InAl3P4 (P-43m), Pb on In's site, an ordered alloy by r²SCAN (remark: this charge state isn't settled) → shortest Pb–P bond length, q = 0 2.67 Å, Pb off-site displacement, q = 0 0.01 Å
F/SiO2(0001) (α-quartz, F coverage 9.7 nm⁻²), etch step (*O)SiF3 + H(g) → *O• + SiHF3(g) (H• breaking the last Si-O back bond, from the Si side; once the site has reacted with 1 HF), A_cell = 1.44 nm² by transition-state theory on HSE06-D3(BJ)//r²SCAN+rVV10 with a ωB97M-V cluster correction (remark: r2SCAN+rVV10 missed its lab check on barriers; a lower path may exist; its electronic state is in doubt; semilocal DFT tends to lower or remove radicals' barriers) → log₁₀ of the barrier-crossing rate (s⁻¹ per free site) from the gas phase at 25 °C and 1 Torr -40.5, log₁₀ of the barrier-crossing rate (s⁻¹ per free site) from the gas phase at 250 °C and 1 Torr -20.9, log₁₀ of the barrier-crossing rate (s⁻¹ per free site) from the gas phase at 600 °C and 1 Torr -10.5